crystal; space group; method; offset of the lowest direct gap above the band gap computed with DD-r²SCANH [eV]
monoclinic thionyl fluoride; P2₁/c, No. 14; DD-r2SCANH; 0.06
triclinic SrBa₃Sb₂O₉; P-1, No. 2; DD-r2SCANH with spin-orbit coupling; 0.11
orthorhombic Cs₂TeSe₂; Cmc2₁, No. 36; DD-r2SCANH with spin-orbit coupling; 0.04
orthorhombic strontium orthoplumbate; Pbam, No. 55; DD-r2SCANH with spin-orbit coupling; 0.21
NbO(AsO4); P4/n; DD-r2SCANH with spin-orbit coupling; 0.22
rhombohedral CdMgO₂; R-3m, No. 166; DD-r2SCANH with spin-orbit coupling; 0.49
double perovskite SnMgLa₂O₆; -; DD-r2SCANH with spin-orbit coupling; 0.23
triclinic MgBi₄O₈; P-1, No. 2; DD-r2SCANH with spin-orbit coupling; 0.14
rhombohedral Al₂SbP; R3m, No. 160; DD-r2SCANH with spin-orbit coupling; 0.08
triclinic ScAu₇Ba₄F₃₂; P1, No. 1; DD-r2SCANH with spin-orbit coupling; 0.02
tetragonal Bi₂LuO₄Cl; P4/mmm, No. 123; DD-r2SCANH with spin-orbit coupling; 0.27
Y2ScN3; P-3m1; DD-r2SCANH with spin-orbit coupling; 0.59
normal spinel magnesium gallate; -; DD-r2SCANH with spin-orbit coupling; 0.00
monoclinic AlCdCuTe₃; Cm, No. 8; DD-r2SCANH with spin-orbit coupling; 0.00
monoclinic BaP₂; P2₁/c, No. 14; DD-r2SCANH with spin-orbit coupling; 0.00
AgMoO2(AsO4); Pnma; DD-r2SCANH with spin-orbit coupling; 0.17
Ca3MgO4; Cmmm; DD-r2SCANH; 0.07
trigonal Ta₃SeI₃Br₄; P3m1, No. 156; DD-r2SCANH with spin-orbit coupling; 0.01
Zn5Se4S; I-4; DD-r2SCANH with spin-orbit coupling; 0.00
alpha-silicon nitride; -; DD-r2SCANH; 0.07
orthorhombic La₂BaO₄; Pnma, No. 62; DD-r2SCANH with spin-orbit coupling; 0.12
tetragonal ZnCaSi₂As₄; I-4, No. 82; DD-r2SCANH with spin-orbit coupling; 0.00
orthorhombic barium orthoplumbate; Pbam, No. 55; DD-r2SCANH with spin-orbit coupling; 0.26
tetragonal BeZnSi₂N₄; I-4, No. 82; DD-r2SCANH with spin-orbit coupling; 0.18
hexagonal Ga₂CuAgO₄; P-6m2, No. 187; DD-r2SCANH with spin-orbit coupling; 1.29
Sr2HfO4; P42/ncm; DD-r2SCANH with spin-orbit coupling; 0.04
wolframite-type magnesium molybdate; -; DD-r2SCANH with spin-orbit coupling; 0.00
cubic HeLu₂Hf₂O₇; Fd-3m, No. 227; DD-r2SCANH with spin-orbit coupling; 0.00
tetragonal Al₂GeSe; I-42d, No. 122; DD-r2SCANH with spin-orbit coupling; 0.12
K2NiF4-type dicalcium silicate; -; DD-r2SCANH; 0.82
trigonal Bi₂SrO₆; P-31m, No. 162; DD-r2SCANH with spin-orbit coupling; 0.11
monoclinic sodium indium tungstate; P2/c, No. 13; DD-r2SCANH with spin-orbit coupling; 0.03